When a sheet of WMoS2Te2 (+4.8% biaxial strain in its plane) is calculated with Stillinger-Weber (force field), the strain energy is 46.35 meV atom⁻¹ and the average in-plane stress (tensile positive) is 4.253 N/m.
When AlB₃N₄ in P-43m (+1.5% [111] uniaxial strain) is calculated with PBEsol+D3(BJ), the strain energy is 2.952 meV atom⁻¹ and the uniaxial stress (tension positive) is 9.890 GPa.
We ran DFT-LDA on rutile titanium dioxide (+2% [001] uniaxial strain) and found that its strain energy is 4.887 meV atom⁻¹ and its uniaxial stress (tension positive) is 7.741 GPa.
When InGaAl2O6 in Cm (-3% uniaxial strain along [100]) is calculated with DFT (PBEsol), the strain energy is 4.454 meV atom⁻¹ and the uniaxial stress (tension positive) is -3.935 GPa.
We ran PBEsol+D4 on cubic perovskite LAO (-1% [001] uniaxial strain) and found that its strain energy is 1.036 meV atom⁻¹ and its uniaxial stress (tension positive) is -3.156 GPa.
We ran DFT (PBEsol) on InGaPSb in Cm (-2.4% uniaxial strain along [001], other dimensions held) and found that its strain energy is 4.404 meV atom⁻¹ and its uniaxial stress (tension positive) is -2.135 GPa.
When GeSi7 in R3 (+1.12% shear strain between [1-100] and [0001]) is calculated with Tersoff (force field), the strain energy is 0.290 meV atom⁻¹ and the shear stress is 0.447 GPa.
When zinc-blende ZnS in F-43m (+2.4% uniaxial strain along [111]) is calculated with DFT (PBEsol), the strain energy is 3.937 meV atom⁻¹ and the uniaxial stress (tension positive) is 2.889 GPa.
We ran DFT (PBEsol) on vacancy-ordered double perovskite cesium tellurium iodide (+2% [111] uniaxial strain) and found that its strain energy is 0.933 meV atom⁻¹ and its uniaxial stress (tension positive) is 0.345 GPa.
When a nanosheet of ordered W₀.₅Mo₀.₅Se₂ (biaxial strain ε∥ = +1%) is calculated with Stillinger-Weber (force field), the strain energy is 2.728 meV atom⁻¹ and the average in-plane stress (tensile positive) is 1.379 N/m.
When ordered PbSe₀.₂₅Te₀.₇₅ in R-3m ((0001) biaxial strain, ε = +2.4%) is calculated with GFN1-xTB (tight binding), the strain energy is 7.701 meV atom⁻¹ and the direction-averaged in-plane stress σip (positive for tension) is 1.813 GPa.
We ran non-SCC DFTB (tight binding) on orthorhombic tridymite (silica) in C222₁ ((100)-plane biaxial strain: -2.4%, cell clamped out of plane) and found that its strain energy is 5.149 meV atom⁻¹ and its direction-averaged in-plane stress σip (positive for tension) is -2.520 GPa.
We ran EAM (force field) on Mo₆PtAl in Pm-3 (+2% [001] uniaxial strain) and found that its strain energy is 6.510 meV atom⁻¹ and its uniaxial stress (tension positive) is 6.407 GPa.
We ran PET-OMat-S (machine-learned potential) on Pt₂NCl in P4₂ ((001) biaxial strain, ε = +1.5%) and found that its strain energy is 3.418 meV atom⁻¹ and its direction-averaged in-plane stress σip (positive for tension) is 1.660 GPa.
When NbVO₅ in Pmn2₁ (uniaxial ε_[010] = -3%, ε⊥ = 0) is calculated with PET-OMat-S (machine-learned potential), the strain energy is 4.802 meV atom⁻¹ and the uniaxial stress (tension positive) is -4.213 GPa.
We ran MACE-MPA-0 (machine-learned potential) on CdSnGe₂O₇ in C2 (+2% [100] uniaxial strain) and found that its strain energy is 1.944 meV atom⁻¹ and its uniaxial stress (tension positive) is 2.319 GPa.
We ran PET-OMAD-S (machine-learned potential) on ordered PtSn₀.₅Si₀.₅ in Pmn2₁ ((001) biaxial strain, ε = -2%) and found that its strain energy is 9.347 meV atom⁻¹ and its direction-averaged in-plane stress σip (positive for tension) is -4.581 GPa.
When wurtzite aluminum antimonide ((10-10) biaxial strain, ε = -2.25%) is calculated with r2SCAN meta-GGA, the strain energy is 11.34 meV atom⁻¹ and the direction-averaged in-plane stress σip (positive for tension) is -2.778 GPa.
We ran optB88-vdW on Sr₂TiSnO₆ in I4/m ((100) biaxial strain, ε = -4.5%) and found that its strain energy is 58.13 meV atom⁻¹ and its direction-averaged in-plane stress σip (positive for tension) is -17.20 GPa.
When MgZnO2 in P4mm (-0.75% uniaxial strain along [001]) is calculated with PET-OMAD-S (machine-learned potential), the strain energy is 0.350 meV atom⁻¹ and the uniaxial stress (tension positive) is -1.552 GPa.
We ran PET-OMAD-S+D3(BJ) (machine-learned potential) on In₉Ga₃Se₆TeS₅ in P31m ((0001) biaxial strain, ε = -1%) and found that its strain energy is 1.450 meV atom⁻¹ and its direction-averaged in-plane stress σip (positive for tension) is -0.940 GPa.
When monoclinic Cr₃Te₄ ((010) biaxial strain, ε = -2%) is calculated with PET-OMat-S (machine-learned potential), the strain energy is 5.045 meV atom⁻¹ and the direction-averaged in-plane stress σip (positive for tension) is -1.637 GPa.
We ran PET-OMat-S (machine-learned potential) on CoPt₂Ni in Cm (-0.5% [100] uniaxial strain) and found that its strain energy is 0.251 meV atom⁻¹ and its uniaxial stress (tension positive) is -1.212 GPa.
We ran DFT (PBE) on rutile germania ((100)-plane biaxial strain: +2%, cell clamped out of plane) and found that its strain energy is 11.59 meV atom⁻¹ and its direction-averaged in-plane stress σip (positive for tension) is 9.701 GPa.
We ran EAM (force field) on Mo₆Cu₇ in R-3m ((0001) biaxial strain, ε = +2%) and found that its strain energy is 11.69 meV atom⁻¹ and its direction-averaged in-plane stress σip (positive for tension) is 6.606 GPa.
We ran DFT (PBEsol) on HfZrSi₂O₈ in I-4m2 ((001) biaxial strain, ε = +1.5%) and found that its strain energy is 5.392 meV atom⁻¹ and its direction-averaged in-plane stress σip (positive for tension) is 5.419 GPa.
When Ag6ZnSn in Pmm2 (+1.2% biaxial strain in the (100) plane) is calculated with PET-OMAD-S (machine-learned potential), the strain energy is 2.150 meV atom⁻¹ and the direction-averaged in-plane stress σip (positive for tension) is 1.659 GPa.
When InGaCuO₄ in R3m (uniaxial ε_[11-20] = +1.5%, ε⊥ = 0) is calculated with PET-OMat-S (machine-learned potential), the strain energy is 1.572 meV atom⁻¹ and the uniaxial stress (tension positive) is 2.802 GPa.
When In2GeSiO7 in Cm (+4.5% shear strain between [100] and [010]) is calculated with SevenNet-l3i5 (machine-learned potential), the strain energy is 3.670 meV atom⁻¹ and the shear stress is 2.020 GPa.
We ran PBE+D3(BJ) on Ga₄TeSeS₂ in P3m1 ((0001) biaxial strain, ε = -3.6%) (remark: doubtful) and found that its strain energy is 24.53 meV atom⁻¹.
When zinc-blende BP in F-43m (-3% uniaxial strain along [111]) is calculated with GFN1-xTB (tight binding), the strain energy is 12.61 meV atom⁻¹ and the uniaxial stress (tension positive) is -11.40 GPa.
When In8P3As5 in Pm (+1% biaxial strain in the (001) plane) is calculated with DFT (PBEsol), the strain energy is 1.909 meV atom⁻¹ and the direction-averaged in-plane stress σip (positive for tension) is 1.101 GPa.